First-principles data

mBJ gives ZnPbP2 [I-42d, #122] (in the ZnSnP2 lattice) a calculated smallest valence-to-conduction band gap at the same k-point of 0.721 eV.